Computed values

| compound | system | theory | remark | Ir 4f7/2 BE (vs. E_F, one-point calibration to experiment) [eV] | Ir 4f7/2 chemical shift referenced to the substrate's own Ir 4f7/2 line [eV] |
|---|---|---|---|---|---|
| clean Ir(111) | surface Ir atom (bonded to 9 Ir, and to C of the adsorbate; 0.1 Å above the adsorbate-free surface's top heavy atom; one of 2 alike) beside the adsorbed product of the step Ru(EtCp)2 → C14H17Ru* + H* (Ru(EtCp)2 dissociates at a C-H bond of an ethyl's CH3), adsorbed at an areal density of 0.98/nm² | PBEsol ΔSCF on r2SCAN+rVV10 geometries | its lab check passed, but had no case like this; the product may have lower forms | 60.46 | -0.34 |